{"formula": "m-zirconium(IV) oxide", "case": "zirconium self-interstitial, in the q = +2 charge state", "xc": "r²SCAN", "remark": "such values missed their lab check, which had only other elements", "ΔEB(Zr 3d) w.r.t. perfect bulk (initial-state approx., 1 atom, 3.3 Å from defect center) [eV]": 0.41, "ΔEB(Zr 3d) w.r.t. perfect bulk (initial-state approx., 1 atom, 4.3 Å from defect center) [eV]": 0.46}
{"formula": "ordered Hf₀.₅Zr₀.₅O₂", "sg": "Pc, #7", "case": "tungsten on the hafnium site next to nitrogen on the oxygen site, +1 charge state, polar o-phase, Hf and Zr ordered on alternate (001) planes, O site with O–Hf = 2.04–2.13 Å (×2) and O–Zr = 2.17 Å (×1)", "xc": "r²SCAN", "remark": "such values missed their lab check, which had only other elements", "ΔEB(Zr 3d) w.r.t. perfect bulk (initial-state approx., 1 atom, 3.0 Å from defect center) [eV]": 0.14, "ΔEB(Zr 3d) w.r.t. perfect bulk (initial-state approx., 1 atom, 3.5 Å from defect center) [eV]": 0.32}